Computed values

cubic Ba₂ZrTiO₆ in No. 225 by HSE06 → volume 13.6 Å³ per atom
monoclinic LiSc₂Ti₂N₅ in No. 5 by HSE06 → volume 10.1 Å³ per atom